Q: What does DD-PBE0 on HSE06 geometries give for boron on the silicon site next to vanadium on the silicon site in 4H-carborundum (P63mc, no. 186) (4H polytype, charge -1, spin 1/2, on the hexagonal site of Si and the quasi-cubic site of Si, about C1 symmetry, nucleus: Si with 4 C at 1.86 to 1.89 Å, 3.09 Å from the atom with the most spin)?
A: The net spin on the atom (in its Voronoi cell) is 0.009 electrons.

Task: estimate the PBEsol on HSE06 geometries result for lead on the gallium site in wurtzite gallium mononitride (P63mc, no. 186) (charge 0, spin 1/2, about C3v symmetry, nucleus: Ga with 4 N at 1.92 to 1.96 Å, 3.96 Å from the atom with the most spin, mean of 6 alike).
Answer: net spin on the atom (in its Voronoi cell) 0.002 electrons

Task: estimate the r2SCAN on HSE06 geometries result for tantalum in an interstitial position in ZB gallium monoarsenide (charge +2, spin 3/2, about Td symmetry, nucleus: Ta with 4 Ga at 2.67 to 2.68 Å and 6 As at 2.84 Å, part of the defect and with the most spin).
Answer: net spin on the atom (in its Voronoi cell) 1.782 electrons

Q: What does PBEsol on HSE06 geometries give for a tungsten substitutional in germanium-I (at the measured lattice, charge -1, spin 1/2, about D2d symmetry, nucleus: Ge with 4 Ge at 2.45 Å, 6.17 Å from the atom with the most spin, mean of 4 alike)?
A: The net spin on the atom (in its Voronoi cell) is 0.005 electrons.

Task: estimate the HSE06 result for C on N's site next to C on N's site in wurtzite AlN (P63mc) (charge +3, spin 1/2, about Cs symmetry, nucleus: Al with 3 N at 1.81 to 2.19 Å, 2 C at 1.93 to 2.24 Å and 2 Al at 2.61 Å, 2.24 Å from the atom with the most spin).
Answer: net spin on the atom (in its Voronoi cell) 0.104 electrons, net s spin on the atom (in its PAW sphere) 0.016 electrons, net p spin on the atom (in its PAW sphere) 0.034 electrons and net d spin on the atom (in its PAW sphere) 0.014 electrons

Q: What does DD-PBE0 on HSE06 geometries give for arsenic on the gallium site in cubic gallium monophosphide (charge -1, spin 1/2, about C3v symmetry, nucleus: P with 3 Ga at 2.33 to 2.35 Å and 1 As at 2.42 Å, 2.42 Å from the atom with the most spin, mean of 3 alike) (remark: a mean over unlike nuclei or directions)?
A: The net spin on the atom (in its Voronoi cell) is 0.120 electrons.

Q: What does HSE06 give for C on O's site next to C on O's site in HfO2 (Pca21) (charge -1, spin 1/2, on the O site with 4 Hf at a mean 2.18 Å and the O site with 4 Hf at a mean 2.18 Å, about C1 symmetry, nucleus: Hf with 6 O at 2.03 to 2.86 Å and 2 C at 2.16 to 2.19 Å, 2.19 Å from the atom with the most spin) (remark: the electron may be partly the host's own)?
A: The net spin on the atom (in its Voronoi cell) is 0.006 electrons and the net d spin on the atom (in its PAW sphere) is 0.003 electrons.

Q: What does HSE06 give for interstitial Mg in diamond cubic Si (Fd-3m) (charge +1, spin 1/2, about Td symmetry, nucleus: Si with 4 Si at 2.36 Å, 7.09 Å from the atom with the most spin, mean of 4 alike) (remark: probably depends on the cell's size; sensitive to the k-mesh)?
A: The net spin on the atom (in its Voronoi cell) is 0.002 electrons and the net s spin on the atom (in its PAW sphere) is 0.001 electrons.

Q: What does r2SCAN on HSE06 geometries give for antimony on the tin site next to the tin vacancy in cassiterite (tin(IV) oxide) (charge -2, spin 1/2, about C1 symmetry, nucleus: Sn with 6 O at 2.04 to 2.09 Å, 3.98 Å from the atom with the most spin) (remark: not fully relaxed)?
A: The net spin on the atom (in its Voronoi cell) is -0.001 electrons.

Task: estimate the HSE06 result for silver on the hafnium site in ordered Hf0.5Zr0.5O2 (Pc, no. 7) (polar orthorhombic phase, Hf and Zr in alternate (001) planes, charge 0, spin 1/2, about C1 symmetry, nucleus: Ag with 5 O at 1.99 to 2.53 Å, part of the defect, 2.53 Å from the atom with the most spin).
Answer: net spin on the atom (in its Voronoi cell) 0.041 electrons, net s spin on the atom (in its PAW sphere) -0.001 electrons and net d spin on the atom (in its PAW sphere) 0.043 electrons

Q: What does DD-PBE0 on HSE06 geometries give for germanium on the silicon site next to copper in an interstitial position in alpha-quartz silicon(IV) oxide (P3221, no. 154) (charge 0, spin 1/2, about C1 symmetry, nucleus: Cu with 2 O at 1.93 to 1.98 Å and 1 Ge at 2.33 Å, part of the defect and with the most spin) (remark: this charge is never the stable one)?
A: The net spin on the atom (in its Voronoi cell) is 0.290 electrons.

Q: What does PBEsol on HSE06 geometries give for manganese on the hafnium site in hafnon (hafnium(IV) silicate) (charge 0, spin 3/2, about C2v symmetry, nucleus: Mn with 6 O at 1.91 to 2.11 Å, part of the defect and with the most spin)?
A: The net spin on the atom (in its Voronoi cell) is 2.826 electrons.

Task: estimate the r2SCAN on HSE06 geometries result for gold on the titanium site in tetragonal strontium titanium oxide (I4/mcm, no. 140) (charge -2, spin 1/2, about C1 symmetry, nucleus: Ti with 6 O at 1.84 to 2.09 Å, 3.92 Å from the atom with the most spin) (remark: this charge is never the stable one; some of the distortion may be the host's own).
Answer: net spin on the atom (in its Voronoi cell) 0.025 electrons

Task: estimate the r2SCAN on HSE06 geometries result for Li on Ga's site next to Zr on Ga's site in β-Ga2O3 (C2/m) (charge +1, spin 1, on the Ga site with 4 O at a mean 1.84 Å and the Ga site with 6 O at a mean 2.00 Å, about C1 symmetry, nucleus: Zr with 6 O at 2.03 to 2.17 Å, part of the defect, 4.85 Å from the atom with the most spin).
Answer: net spin on the atom (in its Voronoi cell) 0.000 electrons

Task: estimate the r2SCAN on HSE06 geometries result for hafnium on the yttrium site next to nitrogen on the oxygen site in cubic yttrium(III) oxide (Ia-3, no. 206) (charge -1, spin 1/2, on the Y site with 6 O at a mean 2.28 Å, about C1 symmetry, nucleus: N with 1 Hf at 2.03 Å and 3 Y at 2.31 to 2.34 Å, part of the defect, 5.4 Å from the atom with the most spin).
Answer: net spin on the atom (in its Voronoi cell) 0.000 electrons

Task: estimate the HSE06 result for lanthanum on the aluminum site next to yttrium on the aluminum site in sapphire (aluminium oxide) (charge -1, spin 1/2, about C1 symmetry, nucleus: Y with 7 O at 2.08 to 3.04 Å, part of the defect and with the most spin).
Answer: net spin on the atom (in its Voronoi cell) 0.301 electrons, net s spin on the atom (in its PAW sphere) 0.023 electrons, net p spin on the atom (in its PAW sphere) 0.061 electrons, net d spin on the atom (in its PAW sphere) 0.255 electrons and net f spin on the atom (in its PAW sphere) 0.006 electrons

Q: What does r2SCAN on HSE06 geometries give for chromium on the zirconium site in monoclinic zirconium oxide (charge 0, spin 1, about C1 symmetry, nucleus: Zr with 7 O at 2.04 to 2.28 Å, 3.1 Å from the atom with the most spin)?
A: The net spin on the atom (in its Voronoi cell) is 0.006 electrons.

Q: What does r2SCAN on HSE06 geometries give for germanium on the lanthanum site next to nitrogen on the oxygen site in hexagonal lanthanum(III) oxide (charge +3, spin 1/2, on the O site with 4 La at a mean 2.39 Å, about C1 symmetry, nucleus: La with 6 O at 2.29 to 2.76 Å and 1 N at 2.71 Å, 2.71 Å from the atom with the most spin)?
A: The net spin on the atom (in its Voronoi cell) is 0.003 electrons.

Q: What does r2SCAN on HSE06 geometries give for mercury on the silicon site in zinc blende Si0.5Ge0.5 (an ordered alloy, charge +1, spin 3/2, about Td symmetry, nucleus: Si with 4 Ge at 2.40 Å, 7.87 Å from the atom with the most spin, mean of 12 alike) (remark: the ground state is unsure; probably depends on the cell's size; sensitive to the k-mesh)?
A: The net spin on the atom (in its Voronoi cell) is 0.018 electrons.